## Mg5O6V (C2/m, no. 12)
r²SCAN+U and HSE06 results
highest polar longitudinal frequency: 707 cm-1

## Ga2GeTe (I-42d, no. 122)
r²SCAN and r²SCAN+rVV10 results
highest polar longitudinal frequency: 299 cm-1

## As4BaSr2 (Fdd2, no. 43)
r²SCAN and r²SCAN+rVV10 results
highest polar longitudinal frequency: 243 cm-1

## BaYInO4 (P21/c)
r²SCAN results
highest polar longitudinal frequency: 647 cm-1

## BaCa2Ge3O9 (P-1, no. 2)
r²SCAN results
highest polar longitudinal frequency: 880 cm-1

## Au3F18Sb2 (P2_1/c, no. 14)
r²SCAN+rVV10 and HSE06 results
highest polar longitudinal frequency: 702 cm-1

## ZnNiAlO4 (C2/c)
r²SCAN+U and HSE06 results
highest polar longitudinal frequency: 749 cm-1

## Ca7NbSi2N9 (P21/m)
r²SCAN results
highest polar longitudinal frequency: 909 cm-1

## Cr3MgO12Y4 (P-1, no. 2)
PBEsol+U results
highest polar longitudinal frequency: 685 cm-1

## Ag2MgSe4Si (I-42m, no. 121)
r²SCAN and r²SCAN+rVV10 results
highest polar longitudinal frequency: 437 cm-1

## MnO6SbV (Pbcn, no. 60)
r²SCAN+U and HSE06 results
highest polar longitudinal frequency: 877 cm-1

## AgCoO4Pd (Imma, no. 74)
r²SCAN+U results
highest polar longitudinal frequency: 649 cm-1

## Ba2Lu2O5 (Ima2)
r²SCAN results
highest polar longitudinal frequency: 657 cm-1

## RhSbSe (P213)
r²SCAN results
highest polar longitudinal frequency: 255 cm-1

## Fe2MoO9Sr3 (C2/m, no. 12)
r²SCAN+U and PBEsol+U results
highest polar longitudinal frequency: 804 cm-1

## c-N4Zr3 (I-43d, no. 220)
r²SCAN results
highest polar longitudinal frequency: 635 cm-1

## Cs2VO(P2O7) (Pnma)
r²SCAN+U and HSE06 results
highest polar longitudinal frequency: 1259 cm-1

## monoclinic double perovskite HfLa2MgO6
r²SCAN results
highest polar longitudinal frequency: 639 cm-1

## Cu3Ga2O18Se6 (P2_1/c, no. 14)
r²SCAN and HSE06 results
highest polar longitudinal frequency: 854 cm-1

## GaInMgO4 (R3m, no. 160)
r²SCAN results
highest polar longitudinal frequency: 683 cm-1

## Ge2O8ScTa (I-4m2, no. 119)
r²SCAN results
highest polar longitudinal frequency: 913 cm-1

## PrCuO2 (R-3m)
r²SCAN results
highest polar longitudinal frequency: 708 cm-1

## C5H4MgN2O5 (P2_1, no. 4)
r²SCAN and r²SCAN+rVV10 results
highest polar longitudinal frequency: 3543 cm-1

## Bi2MgO6Ru (P2_1/c, no. 14)
r²SCAN and HSE06 results
highest polar longitudinal frequency: 652 cm-1

## Ga2Mg3Se6 (R3, no. 146)
r²SCAN and r²SCAN+rVV10 results
highest polar longitudinal frequency: 356 cm-1

## Cu2O2Sr (I4_1/amd, no. 141)
r²SCAN results
highest polar longitudinal frequency: 653 cm-1

## Lu2O3 (R-3c, no. 167)
r²SCAN results
highest polar longitudinal frequency: 609 cm-1

## INpO5 (Pna2_1, no. 33)
r²SCAN and HSE06 results
highest polar longitudinal frequency: 874 cm-1

## Ca5(PO4)3Br (P63/m)
r²SCAN results
highest polar longitudinal frequency: 1122 cm-1

## F4InZn (P1, no. 1)
r²SCAN results
highest polar longitudinal frequency: 542 cm-1

## LaCu2InO4 (P-3m1)
r²SCAN results
highest polar longitudinal frequency: 703 cm-1

## Ba2S3Sr (P-3m1, no. 164)
r²SCAN and r²SCAN+rVV10 results
highest polar longitudinal frequency: 269 cm-1